[r2SCAN meta-GGA] RbCu2TaTe4 (Ama2): ε_elec from r2SCAN = 6.90
[r2SCAN meta-GGA] cubic CsPbBr3 (Pm-3m): ε_elec from r2SCAN = 4.28